Simulation summary

1. Nb8K3O21 (P63/mcm): r²SCAN net moment 0.0 μB/atom
2. half-Heusler PdMgSb: Ziman's formula (on r2SCAN's electron-phonon coupling, with PBEsol's spin-orbit correction) rise of the phonon-limited resistivity with temperature at 300 K in r2SCAN, with any correction for spin-orbit coupling 0.355 % per K
3. Cr2MnO4 (Fd-3m): r²SCAN density 4.97 g/cm³, energy above competing phases -37 meV/atom, cohesive energy 5.43 eV/atom; vs measured: density = 4.97 g/cm³ (spinel)
4. CaHf(BO3)2 (R-3): Meep, on r2SCAN with the gap of HSE06 efficiency of a flat lens's zone at 365 nm 35.8 %
5. YTlP2Se6 (P21), (10-2) facet: r2SCAN+rVV10 surface energy 0.4 J/m2
6. Al2CaP2 (P63/mmc): evGW0 computed band gap 1.4 eV
7. BiY3S6 (P21/m), temperature: 300: HSE lattice thermal conductivity in its best direction at 300 K by the Boltzmann equation in HSE06 2.78 W/(m K), mean lattice thermal conductivity with one isotope of each element at 300 K by the Boltzmann equation in HSE06 1.82 W/(m K), share of the heat-carrying phonons' scattering that is by four-phonon collisions at 300 K by the Boltzmann equation in HSE06 7.8 %, free path beyond which half of the heat is carried at 300 K by the Boltzmann equation in HSE06 9.2 nm, lattice thermal conductivity along a at 300 K by the Boltzmann equation in HSE06 1.31 W/(m K), lattice thermal conductivity along b at 300 K by the Boltzmann equation in HSE06 2.78 W/(m K)
8. BaGeO3 (P212121): harmonic phonons in HSE06 (as a correction to r2SCAN's) root-mean-square displacement of Ba along one axis at 298 K by HSE06 0.105 Å, mean frequency of Ba's vibrations by HSE06 90 cm⁻¹
9. MnCuAg2O4 (P2/m): Boltzmann equation in r2SCAN+U (remark: without scattering by spins) ratio of the best direction's lattice thermal conductivity to the worst's at 300 K by the Boltzmann equation in r2SCAN+U 3.14, lattice thermal conductivity in its worst direction at 300 K by the Boltzmann equation in r2SCAN+U 6.10 W/(m K), mean lattice thermal conductivity in r2SCAN+U at 300 K 13.24 W/(m K)
10. Mg2V4O9 (C2/c): r²SCAN shear modulus 96 GPa, Young's modulus 248 GPa
11. Ba2HgO3 (R-3m): HSE volume 23 Å³/atom
12. MnSr2S3 (Pnma): r2SCAN+rVV10 bulk modulus 54 GPa
13. WBa3O6 (Fm-3m): HSEsol net moment 0.0 μB/atom
14. CuSrO2 (Cmcm): r2SCAN+U volume 14 Å³/atom
15. Lu2Ge2O7 (C2/m): DD-RSH-CAM with spin-orbit coupling computed band gap 7.7 eV
16. Pt3Ag4 (C2/m): the Boltzmann equation for a metal (r2SCAN, scaled by Ziman's formula, with PBEsol's spin-orbit correction) phonon-limited resistivity at 77 K by Ziman's formula in r2SCAN, with any correction for spin-orbit coupling 1.78 μΩ cm